| formula | case | functional | remark | vacuum level at the polarization's positive face minus that at its negative face [eV] |
|---|---|---|---|---|
| a free-standing (011) film of 4 cation layers cut from polar orthorhombic (Pca21) ZrO2 | polar axis c, with 3 H2O taken up on each face and 1 × (H⁺ taken off on the positive face and H⁺ added on the negative face) per 38 Å² cell | LDA on r2SCAN+rVV10 geometries | not checked against measurements; some molecules are loosely bound and turn easily; sensitive to the arrangement of H | -0.79 |
| a free-standing (0001) film of 6 cation layers cut from wurtzite (P63mc) ZnO | 2×2 cell, with 4 × (Cl⁻ added on the positive face and H⁺ added on the negative face) per 36 Å² cell | LDA on r2SCAN+rVV10 geometries | not checked against measurements; some molecules are loosely bound and turn easily; sensitive to the arrangement of H | 3.06 |
| unsupported 6-cation-layer (001) slab cleaved from ferroelectric o-Hf0.5Zr0.5O2 (Pca21) | bulk polarization along c, layer-by-layer Hf/Zr ordering, no adsorbates, face labels follow the as-cut polarization | HSE06 on r2SCAN+rVV10 geometries | not checked against measurements; the film left that phase as it relaxed, and what it became depends on the search | 0.00 |
| substrate-free film of 6 cation layers cut parallel to (0001) from a wurtzite-type GaN crystal (P63mc) | 2×2 slab, F⁻ on the positive side and H⁺ on the negative side, each at a coverage of 4 per 35 Å² | r2SCAN on r2SCAN+rVV10 geometries | not checked against measurements; the relaxation didn't fully converge; unsure, as the film's gap is nearly or fully closed in r2SCAN+rVV10; sensitive to the arrangement of H | 6.29 |
| suspended 6-cation-layer-thick membrane cut parallel to the (101) plane of polar orthorhombic HfO2 (Pmn2_1) | orientation indexed to a 3.4 × 5.1 × 3.8 Å cell, 2 H2O taken up at each surface in every 26 Å² lateral cell, face naming from the as-cut polarization | HSE06 on r2SCAN+rVV10 geometries | not checked against measurements; the film left that phase as it relaxed, and what it became depends on the search; sensitive to the arrangement of H | 0.08 |